Simulation summary

Pt<sub>2</sub>Co<sub>5</sub>Al<sub>7</sub> (P2/m) by DFT (r2SCAN) → net magnetic moment μ 0.22 μ_B/atom
MgLa2Y (C2/m) by MACE-MPA-0 (machine-learned potential) → elastic modulus C<sub>44</sub> 31.32 GPa, Hill-averaged Poisson ratio 0.236, polycrystalline P-wave velocity 3.479 km s⁻¹, isotropic aggregate V<sub>S</sub> 2.044 km s⁻¹, Debye temperature derived from elastic moduli 211.4 K
Zr<sub>4</sub>CuSe<sub>4</sub>S<sub>4</sub> (F-43m), (001)-oriented surface, 5.2-Å-thick slab by HSEsol (remark: doubtful: it includes the strain energy of another functional's geometry) → surface formation energy 0.55 J m⁻²
LaTaN<sub>2</sub>O (Pmc2<sub>1</sub>), neutral Ta vacancy, pure-element reservoirs, 40-atom supercell by optB86b-vdW (remark: doubtful: it includes the strain energy of another functional's geometry) → E<sub>form</sub> 12.84 eV
YNiCuSi2 (I-4m2), (100) surface, 7.9 Å film by r2SCAN+rVV10 → electronic density of states near the Fermi level (within about 0.2 eV) 0.600 states/eV per atom
HfZr2N (Immm) by r2SCAN+SOC → electronic density of states near the Fermi level (within about 0.2 eV) 0.476 states/eV per atom, average band velocity magnitude at E<sub>F</sub> 4.044 10⁵ m/s
CuAl<sub>3</sub> (P-3m1), Si at the Al position (site 3 of 7), x_Si = 8.33% by BEEF-vdW → electronic density of states near the Fermi level (within about 0.4 eV) 0.375 states/eV per atom
Sc<sub>2</sub>AlNbO<sub>7</sub> (Cm), neutral antisite Nb on the Sc sublattice, 33 atoms/cell by PBEsol+DMFT → long-time d-shell moment in the paramagnet (maximum over sites) 1.756 μ_B, instantaneous d-shell moment (maximum over sites) 2.059 μ_B
V<sub>10</sub>Si<sub>6</sub>C (P-31m), W at the vanadium position (site 3 of 3), substituted fraction x = 1/20 by optB88-vdW → electronic density of states near the Fermi level (within about 0.4 eV) 0.715 states/eV per atom
Sc<sub>2</sub>In<sub>3</sub>AlN<sub>6</sub> (P31m) by DFT (PBEsol) → theoretical widest gap in the density of states around E<sub>F</sub> 1.438 eV, theoretical E<sub>LUMO</sub> − E<sub>HOMO</sub> 1.438 eV
Ni<sub>3</sub>Pb<sub>2</sub>S<sub>2</sub> (R-3m), Zn at the Ni position, substituted fraction x = 1/12 by hybrid DFT (HSE06) → theoretical E<sub>LUMO</sub> − E<sub>HOMO</sub> 0.000 eV
IrGa<sub>2</sub> (P-62m), (10-10)-oriented surface, 6.1-Å-thick slab by DFT (r2SCAN) (remark: doubtful) → electronic density of states near the Fermi level (within about 0.2 eV) 0.567 states/eV per atom
RuIr3Co, (001) film, about 10 Å thick (on the ordered crystal's own axes) by DFT (LDA) → net magnetic moment μ 0.22 μ_B/atom
SrMn2Sb2 (P-3m1), Te substituting for Sb, 1 in 12 by TM (remark: doubtful: it includes the strain energy of another functional's geometry) → substitutional energy -0.36 eV
ordered Mg<sub>0.5</sub>Hg<sub>0.5</sub>Se (Pna2<sub>1</sub>) by hybrid DFT (HSE06) → theoretical band gap 1.71 eV
Hf<sub>4</sub>AlC<sub>2</sub>Se (P-6m2), (11-20)-oriented surface, 5.0-Å-thick slab by DFT (LDA) → electronic density of states near the Fermi level (within about 0.2 eV) 0.612 states/eV per atom